Computed values

Tl₂SnCd₂Te₄ (space group C2/m, #12) / DFT-PBEsol / energy of formation: -0.28 eV per atom
Hf3TaC (space group Pm-3m) / DFT-HSE06 / energy of formation: -0.23 eV per atom